ReMo3SSe7 [P3m1] / rev-vdW-DF2 / density of states within about 0.4 eV of the Fermi energy: 0.264 states/eV per atom
tetragonal Nb2Zr2SrBa3O12 [I4mm], +1% uniaxial strain along [001], other dimensions held / r²SCAN / density of states within about 0.4 eV of the Fermi energy: 0.204 states/eV per atom